First-principles data

compound, space group, case, functional, cell volume per atom [Å³/atom]
chalcopyrite zinc tin antimonide, -, -1% biaxial strain in the (110) plane, r²SCAN, 31
Cs₂HI, P4/mbm, +1% biaxial strain in the (001) plane, GGA-PBEsol, 41